Computed values

At the DFT-r2SCAN level, a Si dangling bond (backed by three Si, a centre of the Pb family) with added O near the interface of SiO$_{2}$ on (001)-oriented Si (structure model 3) (depth in Si = 0.9 Å, relative to interface 1) (remark: one site in one model; shallow levels aren't counted; a lower structure may be missing; the passivant also bonds to other atoms; includes a wider rearrangement of the stack; its rebonding leaves an atom further out short of a bond) shows a preferred charge state for a Fermi level at the Si valence-band edge of 1 e and an equilibrium defect charge for the Fermi level at E$_{C}$ of Si of 0.00 e. According to DFT-r2SCAN, a near-interface Si vacancy, HfO$_{2}$/SiO$_{2}$ on (110) Si (in Si, 6.5 Å from interface 1 (upper Si(110) face in contact with SiO$_{2}$), site coordinated by 4 Si) (remark: one site in one model; shallow levels aren't counted; a nearby site is lower; a lower state of another sort isn't counted; a broken-symmetry spin state) has a preferred charge state for a Fermi level at the Si valence-band edge of 1 e and an equilibrium defect charge for the Fermi level at E$_{C}$ of Si of -2 e. At the DFT-r2SCAN level, W_Si in the vicinity of the Si$_{4}$O$_{5}$N$_{2}$/Si(001) interface (z = 1.4 Å into a-Si$_{4}$O$_{5}$N$_{2}$ (z = 0 at interface 2), bonding neighbors: 1 N, 3 O) (remark: one site in one model; shallow levels aren't counted; includes a wider rearrangement of the stack; its rebonding leaves an atom further out short of a bond) shows a preferred charge state for a Fermi level at the Si valence-band edge of 1 e and an equilibrium defect charge for the Fermi level at E$_{C}$ of Si of -1 e.